protactinium diphosphide (space group P4/nmm) was studied in DFT-r2SCAN, where its total DOS at the Fermi energy calculated with SOC equals 0.58 per eV per atom.